Calculated properties

- hafnium nitride [#225], O_N at the (111) CTB with a cation twin plane: PBEsol on r²SCAN geometries (remark: not checked against measurements; the reference site may not be converged) segregation energy at the site closest to the fault plane (negative = bound) -0.107 eV